Computed values

Sc2RhPt9 [P4/mmm] by r²SCAN -> enthalpy of formation -0.73 eV per atom
IrZnGe [P4/nmm] by r²SCAN -> enthalpy of formation -0.25 eV per atom
MgPuBr6 [P-31m] by r²SCAN+rVV10 -> enthalpy of formation -1.58 eV per atom
Sr3Pd4Sn4 [Immm] by r²SCAN -> enthalpy of formation -0.75 eV per atom
AuBi2 [Fm-3m] by r²SCAN+rVV10 -> enthalpy of formation 0.03 eV per atom
Ca2Ag4Ga3Al [P-4m2] by r²SCAN -> enthalpy of formation -0.28 eV per atom
La2Ir2In [Immm] by r²SCAN -> enthalpy of formation -0.74 eV per atom
AlAm3S6 [Cmc21] by r²SCAN -> enthalpy of formation -1.82 eV per atom
Pb2Gd2O7 [Fd-3m] by r²SCAN -> enthalpy of formation -2.28 eV per atom
La3PdSi3 [Imm2] by r²SCAN -> enthalpy of formation -0.87 eV per atom
AgSbTe [C2/m] by r²SCAN+rVV10 -> enthalpy of formation 0.01 eV per atom
Ni2Cu3Au4 [C2/m] by r²SCAN -> enthalpy of formation 0.04 eV per atom